1. CaPtAuAl2 (P4/nmm): HSE03 DOS within ~0.4 eV of EF 0.448 states/eV per atom
2. Sr2Ag4Zn3In (C222), Hg_Zn center (8-fold site), substitution level 1/9: DFT-r2SCAN DOS within ~0.4 eV of EF 0.451 states/eV per atom
3. Y2PdGa (Fm-3m): DFT-HSE06 DOS within ~0.4 eV of EF 0.485 states/eV per atom
4. Sr2AuIn6 (P-3), neutral v_In center, supercell size: 27 atoms: DFT-r2SCAN DOS within ~0.4 eV of EF 0.447 states/eV per atom
5. A15 Mo3Pt (Pm-3n), Fe substituting for Mo, 1 in 24: MS0 DOS within ~0.4 eV of EF 0.957 states/eV per atom, spin polarization near the Fermi level -1.96 %, net spin magnetisation per cell 1.562 μ_B, maximum site-projected spin moment 2.311 μ_B
6. SrMgRh2Ge2 (P4mm), Sn_Ge center (site 1 of 2), substitution level 1/8: vdW-DF3-opt2 DOS within ~0.4 eV of EF 0.420 states/eV per atom
7. Rh2CuGe (Fm-3m): DFT-PBEsol DOS within ~0.4 eV of EF 0.443 states/eV per atom
8. Ti4CSb2P (P-3m1), Ge substituting for Sb, 1 in 8: DFT-r2SCAN DOS within ~0.4 eV of EF 0.601 states/eV per atom
9. UWB4 (Cmmm): DFT-PBEsol DOS within ~0.4 eV of EF 0.806 states/eV per atom, spin polarization near the Fermi level 12.68 %
10. Y8Bi3SbTe4 (R-3m): OFR2 DOS within ~0.4 eV of EF 0.432 states/eV per atom
11. 4Hb-TaSe2 (P63/mmc), Ru substituting for Ta (site 2 of 2), 1 in 12: r2SCAN+D3(BJ) DOS within ~0.4 eV of EF 0.382 states/eV per atom
12. Pt9In2Bi (P4/mmm), Sn_Bi center, substitution level 1/4: r2SCAN+SOC DOS within ~0.4 eV of EF 0.465 states/eV per atom